{"compound": "Pt3S2Se4 (010) surface", "space_group": "No. 12", "system": "3.7 Å thick film", "method": "PBE", "remark": "doubtful: it includes the strain energy of another functional's geometry", "surface energy [J/m2]": 0.56}
{"compound": "sinoite (disilicon dinitride oxide)", "system": "(010)-oriented surface, 11.1 Å thick film", "method": "MS2", "remark": "doubtful: it includes the strain energy of another functional's geometry", "surface energy [J/m2]": 2.23}
{"compound": "niobia (010) surface", "space_group": "No. 59", "system": "13.0 Å thick film", "method": "PBE", "surface energy [J/m2]": 0.58}
{"compound": "cubic strontium disilicide (001) surface", "system": "6.5 Å thick film", "method": "WC", "surface energy [J/m2]": 0.97}
{"compound": "Ga2Al3As5", "space_group": "Cm", "system": "(11-20) surface, 8.0 Å film", "method": "PBEsol", "surface energy [J/m2]": 0.75}
{"compound": "Ga2Al2P3As (11-20) surface", "space_group": "No. 160", "system": "9.8 Å thick film", "method": "PET-OMat-S (machine-learned potential)", "surface energy [J/m2]": 0.76}
{"compound": "Heusler MnNi2Ge (110) surface", "space_group": "No. 225", "system": "6.2 Å thick film", "method": "PBE", "surface energy [J/m2]": 1.31}
{"compound": "β-NaFeO2-type LISe (010) surface", "system": "12.8 Å thick film", "method": "PBE", "surface energy [J/m2]": 0.34}